formula & space group & system & method & remark & result & measured \\
\hline
CoNi2Cd & P4/mmm & - & DFT (PBEsol) & - & longitudinal sound speed in the polycrystalline material 5.200 km/s; S-wave velocity of the polycrystalline material 2.663 km/s; Θ_D (elastic) 382.8 K & - \\
Fe1 Zn6 & #225 & - & r2SCAN meta-GGA & - & volume per atom 14.5 Å3/atom & - \\
Pb2ZnWO6 & I4/m & - & WC & doubtful: it includes the strain energy of another functional's geometry & ΔH_f -1.75 eV/atom & - \\
Al1 Cd1 Co1 Rh1 & #216 & - & r2SCAN meta-GGA & doubtful: the cells may be in different spin or electronic states, so their differences needn't come from the stated change; without LO-TO splitting & highest Γ-point phonon frequency 266 cm-1 & - \\
Co8 Ni1 Rh2 & #12 & - & PET-OMat-S (machine-learned potential) & - & ΔH_f 0.04 eV/atom & - \\
Fe5 Ga1 Si2 & #139 & - & PBEsol+SOC & - & density of states within about 0.2 eV of the Fermi energy 0.467 states/eV per atom; largest single-site spin moment (m_max) 2.287 μ_B; highest atom-resolved orbital moment m_L in absolute value 0.046 μ_B & - \\
Al1 Ga1 Hf6 N2 & #38 & - & r2SCAN meta-GGA & - & largest Hf–ligand distance in the first coordination shell 2.263 angstrom & - \\
Sc4ZrAu & P4/mmm & - & rev-vdW-DF2 & - & density of states within about 0.2 eV of the Fermi energy 1.518 states/eV per atom & - \\
NbAg4 & R-3m & - & r2SCAN-L & - & density of states within about 0.2 eV of the Fermi energy 0.526 states/eV per atom & - \\
Ti₂AlC MAX phase & - & [0001] axis strained uniaxially by -2% & r2SCAN meta-GGA & - & volume per atom 13.7 Å3/atom & - \\
purple plague (AuAl₂) & #225 & [110] axis strained uniaxially by +2% & HSE06 hybrid DFT & - & calculated energy band gap 0.00 eV & unstrained AuAl2 (Fm-3m): band gap 0 eV (a metal, no gap) \\
NiCo2Ge2 & P4/mbm & at 10 GPa & SG4 & - & volume per atom 11.3 Å3/atom & - \\
Cr1 Ir1 & #123 & - & HSE06 hybrid DFT & - & density of states within about 0.2 eV of the Fermi energy 0.428 states/eV per atom; mean Fermi speed 7.897 10⁵ m/s & - \\
V8CrMo3 & C2/m & +0.5% biaxial strain in the (100) plane & HSE06 hybrid DFT & - & calculated energy band gap 0.00 eV & - \\
Pd2 Si2 Ti1 Zr1 & #115 & P-4m2 configuration, 100% heteroatomic pairs & DFT (PBEsol) & - & volume per atom 17.4 Å3/atom & - \\
Nb1 O5 Ta1 & #6 & +1.6% equibiaxial strain in (001) & HSE06 hybrid DFT & - & calculated energy band gap 2.83 eV & - \\